First-principles data

Formula; Space group; System; Theory; Remark; Result
Al12CaSi4O27; P-3; (10-10) surface, terminated by O over AlO, O and O, from the bulk band edges; HSE06; -; electron affinity (EA) 1.46 eV
AgK2Sb; Cmcm; Ni on the Ag site (NiAg), in the growth that favours it most; r2SCAN+rVV10 with HSE06 band edges; -; "charge-state +1 formation energy (EF at the VB maximum) 0.52 eV; charge-state 0 formation energy (EF at the VB maximum) 0.86 eV; charge-state -1 formation energy (EF at the VB maximum) 2.35 eV"
PdLa2BaO5; P4/mbm; (110) surface, terminated by half a plane of Ba2O2 over La, from the bulk band edges; r2SCAN; -; electron affinity (EA) 0.66 eV
ZnPrSbO; P4/nmm; (001) surface, terminated by half a plane of Zn over Sb; r2SCAN; -; surface energy 0.93 J/m^2
zinc-blende SiC; -; defect pair of B on the C site and P on the Si site (BC–PSi); HSE06; -; "binding energy (p-type limit, EF = Ev, isolated defects minus complex) 0.56 eV; binding energy (EF = Ev + Eg/2, isolated defects minus complex) 1.21 eV; binding energy (n-type limit, EF = Ec, isolated defects minus complex) 1.21 eV; binding energy (neutral defects, isolated defects minus complex) 2.77 eV"
Bi4Au3Nd3; I-43d; (110) surface, terminated by half a plane of Bi over NdAu; r2SCAN+rVV10; -; surface energy 1.09 J/m^2
full-Heusler GaHfCo2; -; (111) surface, terminated by Hf over Co and, on the other side, terminated by Co over Ga; r2SCAN; -; "surface energy averaged over both terminations 2.49 J/m^2; directionally averaged mean tensile surface stress f 3.2 N/m"
GeIrSe; P2_1; N on the Se site (NSe), site 2a at 0.34 0.26 0.94, in the growth that favours it most; r2SCAN with HSE06 band edges; further charges may be stable; energy of defect formation with the Fermi level at the gap centre 3.27 eV
In3Pu; Pm-3m; (111) surface, terminated by In3Pu over In3Pu; r2SCAN; -; surface energy 0.88 J/m^2
ordered Mg0.5Zn0.5Se; Pmn2_1; Se vacancy (VSe), site 2a at 0 0.43 0.13; HSE06; further charges may be stable; "(2+/0) thermodynamic transition level above the valence band edge 1.63 eV; (2+/0) thermodynamic transition level below the conduction band edge 1.38 eV; (0/2-) thermodynamic transition level above the valence band edge 3.01 eV; (0/2-) thermodynamic transition level below the conduction band edge 0.00 eV"
dittmarite-type KNiPO4·H2O; -; (010) surface, terminated by K over O, from the bulk band edges; HSE06; -; electron affinity (EA) -0.05 eV
Ge4Te3S; P2/c; (10-1) surface, ending in Ge4Te3S over Ge4Te3S; r2SCAN+rVV10; -; calculated surface gap 0.40 eV
Mn6ZrGe6; P6/mmm; dilute Sb solute; r2SCAN; "it replaces Ge; with a chemical potential of 0.0 eV for the replaced atom"; solution enthalpy referenced to the pure solute element 0.30 eV
W2GdKO8; C2/c; (11-2) surface, terminated by 2 O over O, from the bulk band edges; r2SCAN; -; electron affinity (EA) 3.88 eV
Sn0.879Zr0.121Se2; P-3m1; random alloy; r2SCAN+rVV10; -; atomic volume 26.4 A^3/atom
Cr2PbRb2O8; R-3m; (01-12) surface, terminated by Rb over O and O; r2SCAN; -; change in distance of the outermost Rb atoms from the slab midplane on relaxation -0.30 Å
ZrSiSe; P4/nmm; dilute Ca solute; r2SCAN; it replaces Zr; "E_sol at the solubility limit 2.01 eV; change in volume on solute incorporation 7.6 Å³ per solute atom"
Fe0.5Cr1.5B; I4/mcm; random alloy; r2SCAN; -; ΔHf -0.18 eV per atom
Sn2AlHf5; I4/mcm; (101) surface, terminated by Hf over Sn; r2SCAN; -; change in distance of the outermost Hf atoms from the slab midplane on relaxation -0.27 Å
PtMgSr3O6; R-3c; (10-11) surface, terminated by Sr over O, from the bulk band edges; r2SCAN; -; electron affinity (EA) 0.83 eV
beta-TiBa2O4; -; Ti vacancy (VTi); r2SCAN with HSE06 band edges; further charges may be stable; emission linewidth at room temperature for electron capture by the -3 charge state 0.57 eV
RuMo2B2; Pnnm; dilute Al solute; r2SCAN; it replaces Ru; "E_sol at the solubility limit 1.59 eV; change in volume on solute incorporation 0.2 Å³ per solute atom"
HTeO3; Pna2_1; H vacancy (VH), site 4a at 0.25 0.39 0.2, in equilibrium with the phases into which the crystal would decompose; r2SCAN+rVV10 with HSE06 band edges; From another starting structure this defect rearranged the whole cell, so a lower form exists, its energies are upper limits, and its levels may be wrong; energy of defect formation with the Fermi level at the gap centre 0.67 eV
ordered Si0.5Ge0.5; -; Mg hopping between interstitial positions, ordered zinc-blende, 2+ charge state; RPA+ on r2SCAN's orbitals; -; 3D migration barrier 0.92 eV
Sn2CaBaO6; Pmn2_1; (100) surface, terminated by BaCaO2 over O, from the bulk band edges; HSE06; -; VBM depth below vacuum 5.11 eV
AlCuBr4; P-42c; Br self-interstitial (Br_i), in equilibrium with the phases into which the crystal would decompose; r2SCAN+rVV10 with HSE06 band edges; -; energy of defect formation with the Fermi level at the gap centre 1.56 eV
Mg4ZrN4; P-1; Mg on Zr's site, in the growth that favours it most; r2SCAN with HSE06 band edges; -; "charge-state -1 formation energy (EF at the VB maximum) 3.36 eV; charge-state -2 formation energy (EF at the VB maximum) 4.76 eV"
HgZn2Te3; Cc; (101) surface, ending in Te over HgZn2Te, from the bulk band edges; r2SCAN+rVV10; -; electron affinity (EA) 4.27 eV
Sr2NdTaO6; P21/c; N on O's site, site 4e at 0.37 0.27 0.56, in the growth that favours it most; r2SCAN with HSE06 band edges; -; "charge-state +3 formation energy (EF at the VB maximum) -2.68 eV; charge-state +2 formation energy (EF at the VB maximum) -1.54 eV; charge-state 0 formation energy (EF at the VB maximum) 2.26 eV; charge-state -1 formation energy (EF at the VB maximum) 4.42 eV"
Mg0.375Zn0.625TiO3; R-3; random alloy; r2SCAN; -; ΔHf -2.88 eV per atom
Sn0.125Hf0.875O2; P2_1/c; random alloy; r2SCAN; -; ΔHf -3.54 eV per atom
K2HfH6; P-62m; K vacancy; r2SCAN with HSE06 band edges; further charges may be stable; emission linewidth at room temperature for electron capture by the 0 charge state 1.01 eV